Simulation summary

crystal; system; theory; remark; onset of the O K-edge absorption (where the cross-section reaches 0.25 Mb) [eV]; centroid of the O K-edge absorption (over 528 to 548 eV) [eV]; peak energy of the O K-edge absorption (1st of 3 peaks) [eV]; peak energy of the O K-edge absorption (2nd of 3 peaks) [eV]; peak energy of the O K-edge absorption (3rd of 3 peaks) [eV]
a-InGaZnO₄ (low density, 5.24 g/cc); O atom (neighbours Ga at 1.82 Å (which has 4 O), In at 2.15 Å (6 O), In at 2.18 Å (5 O)), quenched sample no. 4, free of defects, convolved with a 1 eV broadening function, energies calibrated on the observed peak of ZnO; r2SCAN with a full core hole; "such values missed their lab check; a learned potential made the glass"; 531.89; 538.57; 533.8; 536.9; 544.5